Calculated properties

BaScSe₂F in P4/mmm, mobile electrons / HSE06 + spin-orbit coupling / 600 K Seebeck coefficient when doped to 1e+18 carriers per cubic centimeter -502 uV/K / 600 K Seebeck coefficient when doped to 1e+19 carriers per cubic centimeter -307 uV/K / 600 K Seebeck coefficient when doped to 1e+20 carriers per cubic centimeter -134 uV/K
GaSeS in P1 / hybrid DFT (HSE06) / electronic dielectric constant 6.47 / refraction index 2.54 / Δn 0.549 / sub-gap reflectivity R 0.190 / electronic polarizability αe 10.8 Å³ per formula unit
Ca₂AsPO₇ in Cm / DFT (r2SCAN) (remark: signs depend on the cell's orientation) / ionic contribution to the Pockels coefficient r31 0.90 pm/V / ionic contribution to the Pockels coefficient r62 0.77 pm/V / ionic contribution to the Pockels coefficient r21 0.68 pm/V / ionic contribution to the Pockels coefficient r23 -0.67 pm/V / ionic contribution to the Pockels coefficient r53 0.39 pm/V / ionic contribution to the Pockels coefficient r11 1.00 pm/V
high-temperature LaBO₃ / DFT (r2SCAN) / maximum phonon wavenumber 1383 1/cm / highest zone-centre LO frequency 1383 1/cm / average phonon frequency 481 1/cm / Debye temp. (from avg. phonon frequency) 923 K / largest phonon DOS gap 270 1/cm / ZPVE 89.5 meV atom⁻¹
Sr₃CaS₄ (strontium calcium sulfide) in P4/mmm / r2SCAN+rVV10 (remark: without LO-TO splitting) / top zone-centre optical mode 286 1/cm
ZnGeF6 in R-3, at 600 K / DFT (r2SCAN) / lattice thermal conductivity along the a axis within a single 100 nm grain 2.3 W/(m·K) / b-axis lattice thermal conductivity of a single 100 nm grain 2.3 W/(m·K) / κL along c in a single 100 nm grain 3.0 W/(m·K)
luzonite-type Ga₃AlAs₄, hole carriers / r2SCAN + spin-orbit coupling / 300 K Seebeck coefficient when doped to 1e+18 carriers per cubic centimeter 454 uV/K / 300 K Seebeck coefficient when doped to 1e+19 carriers per cubic centimeter 262 uV/K / 300 K Seebeck coefficient when doped to 1e+20 carriers per cubic centimeter 110 uV/K / 300 K Seebeck coefficient when doped to 1e+21 carriers per cubic centimeter 42 uV/K
SiO₂ in R3̄, mobile electrons / HSE06 + spin-orbit coupling / 900 K Seebeck coefficient when doped to 1e+18 carriers per cubic centimeter -573 uV/K / 900 K Seebeck coefficient when doped to 1e+19 carriers per cubic centimeter -376 uV/K / 900 K Seebeck coefficient when doped to 1e+20 carriers per cubic centimeter -187 uV/K